DFT results

KBa7Sc4Nb4O24 (P-43m), (110) surface / r2SCAN meta-GGA / surface energy 1.4 J/m²
Al6 Os4 Si1 Zn1 (P2₁), (011) surface / r2SCAN meta-GGA (remark: may be polar) / surface energy 2.2 J/m²